r2SCAN gives orthorhombic PbTi₂ (Cmcm) a calculated band gap of 0.00 eV.
r2SCAN predicts that monoclinic Ti₂HfSi₃ (C2/c) has a V/N of 15.5 Å3/atom.
LDA predicts that cubic AlRhIrMg (F4̄3m) (+2% biaxial strain parallel to (001)) has a calculated band gap of 0.00 eV.
HSE06+D3 predicts that hexagonal N (nitrogen) (P6₃/mmc) (at p = 0.5 GPa) has an electron effective mass of 1.46 m_0.
SevenNet-l3i5 (machine-learned potential) gives trigonal LiRbGeF₆ (P312) a polycrystalline shear modulus in the Voigt-Reuss-Hill approximation of 14.04 GPa, a Young's modulus (Voigt–Reuss–Hill average) of 36.22 GPa, a c11 of 52.18 GPa, a c12 of 21.66 GPa, a c13 of 17.00 GPa and a c33 of 44.31 GPa.
r2SCAN gives monoclinic HgCu₂GeSe₃Te (Cm) a V/N of 24.6 Å3/atom.
PBEsol gives monoclinic AlCo₃WZr₂Ge₂ (Pm) a ρ of 9.163 g cm⁻³, a mean distance to the closest neighbouring atom of 2.487 angstrom, an a-axis lattice constant of 6.180 angstrom, a lattice constant b of 3.815 angstrom, a length of lattice vector c of 6.190 angstrom and an interaxial angle β in the conventional cell of 117.3 deg.
HISS gives triclinic C₁₂H₄N₂Se₂ (P1̄) a calculated E_g (direct) of 1.171 eV.